Calculated properties

According to HSE06 (relaxed in HSE06), one H atom captured in an O vacancy in a-InGaZnO_x (In:Ga:Zn = 2:3:1) (average over sites) (remark: a learned potential made the glass; not checked against measurements) has a ΔE_fill per H from H2 gas, empty vacancy q = 0, filled vacancy q = +1, E_F at CBM (negative = energetically favourable) of -0.19 eV and a ΔE_fill per H from H2 gas, empty vacancy q = +2, filled vacancy q = +1, E_F at CBM (negative = energetically favourable) of -0.44 eV.
According to HISS, a single H atom trapped in an O vacancy in low-density amorphous InGaZnO4 (4.75 g cm⁻³) (average over sites) (remark: a learned potential made the glass; not checked against measurements) has a ΔE_fill per H from H2 gas, empty vacancy q = 0, filled vacancy q = +1, E_F at CBM (negative = energetically favourable) of 0.11 eV and a ΔE_fill per H from H2 gas, empty vacancy q = +2, filled vacancy q = +1, E_F at CBM (negative = energetically favourable) of -1.45 eV.